In2Ga4AlSb7 (Imm2, orthorhombic); AM05 (remark: doubtful: it includes the strain energy of another functional's geometry); formation energy -0.10 eV/atom
TaNbGe2Si2 (C2/m); HSE06; formation energy -0.36 eV/atom
Mg2Hg2S3Se (P3m1); PBEsol+D3; formation energy -0.82 eV/atom
Ca2Ga4SO7 (R3m, rhombohedral); SevenNet-0 (machine-learned potential); formation energy -1.96 eV/atom
Mg6La4CuAg (Fmm2, orthorhombic); HSE06; formation energy -0.13 eV/atom
Ca4PAsBr2 (P2/m, monoclinic); PBEsol; formation energy -1.63 eV/atom
ordered AlP0.8As0.2 (I-4, tetragonal); PET-OMat-S (machine-learned potential); formation energy -0.60 eV/atom
ordered Ga0.5Al1.5AsBi (Cm, monoclinic); PET-OMAD-S (machine-learned potential); formation energy -0.10 eV/atom
ordered LiIn0.5Al0.5Se0.5S1.5 (Cm, monoclinic); r2SCAN+D3(BJ)-ATM; formation energy -1.30 eV/atom
YTlSSe (P-6m2); optB88-vdW; formation energy -1.62 eV/atom
BaPt2In (R-3m, rhombohedral); r²SCAN; formation energy -0.79 eV/atom
PtMnTe4 (P2/m, monoclinic); r2SCAN+rVV10 (remark: not the ground state); formation energy -0.40 eV/atom
CsBC (P63/mmc, hexagonal); r2SCAN+D3(BJ); formation energy 0.70 eV/atom
Ca6Pd2SbAu3 (Immm, orthorhombic); r²SCAN; formation energy -0.82 eV/atom
MoGeSi (P4/mmm, tetragonal); LDA (remark: doubtful: it includes the strain energy of another functional's geometry); formation energy -0.39 eV/atom
Ca3NbO4 (P2/c, monoclinic); TM (remark: doubtful: it includes the strain energy of another functional's geometry); formation energy -2.64 eV/atom
BaSb2O4 (R-3m, rhombohedral); r2SCAN+D3(BJ); formation energy -1.78 eV/atom
Li2SrBr4 (C2/m, monoclinic); PET-OMAD-S (machine-learned potential); formation energy -1.89 eV/atom
Mg4MoTeO10 (Amm2, orthorhombic); HSE06; formation energy -2.13 eV/atom
NbTa2W3 (P-3m1); PET-OMat-S (machine-learned potential); formation energy -0.06 eV/atom
PtP2 (C2/c, monoclinic); PBEsol; formation energy -0.63 eV/atom
CsHBrI (Pm, monoclinic); rSCAN (remark: doubtful: it includes the strain energy of another functional's geometry); formation energy -1.12 eV/atom
AuPO4 (I-4); PBEsol; formation energy -1.31 eV/atom
PdCuZn (I4mm, tetragonal); r²SCAN; formation energy -0.30 eV/atom